First-principles data

r2SCAN predicts that Y2Ag3 [I4/mmm] has a formation energy of -0.31 eV/atom.

rev-vdW-DF2 gives B2 Ge1 Mg1 N4 [No. 121] (-1.2% strain applied along the [100] axis) a volume of 8.6 Å³/atom.

LDA gives SrNiBr6 [R-3m] (remark: doubtful: it relaxed to a cell whose proportions differ from the given one's by over 8%) a density of states within about 0.2 eV of the Fermi level of 0.282 states/eV per atom, a shear modulus (Hill average) of 12.77 GPa, a Young's modulus (Hill average) of 33.45 GPa, an elastic constant C11 of 32.72 GPa, an elastic constant C12 of 18.45 GPa and an elastic constant C13 of 33.14 GPa.

r2SCAN predicts that In1 La1 Te2 [No. 160] (-2% strain applied along the [11-20] axis) has a lattice constant c of 24.87 Å, a density of 5.577 g/cm³, a mean distance to the nearest neighbour of 3.272 Å, a shortest distance from Te to its first shell of neighbours of 3.213 Å, a longest distance from Te to its first shell of neighbours of 3.607 Å and a mean transverse strain of 0.592 %.

PBEsol+SOC gives Te3 Ti2 [No. 166] a net magnetic moment of 0.33 μB/atom.

rVV10 predicts that SrPb2O2I2 [C2/m] (+2% biaxial strain in the (001) plane) (remark: without LO-TO splitting) has a highest zone-center phonon frequency of 382 cm-1.

PBEsol predicts that Na2 O2 Pd1 [No. 166] (remark: doubtful: the cell is unstable against strain in DFT) has an elastic constant C11 of 29.30 GPa, an elastic constant C12 of 81.19 GPa, an elastic constant C13 of 9.80 GPa, an elastic constant C33 of 31.73 GPa and an elastic constant C44 of 1.45 GPa.

SevenNet-0 (machine-learned potential) predicts that Ge1 K4 Sb4 Si1 [No. 23] has a bulk modulus of 12 GPa.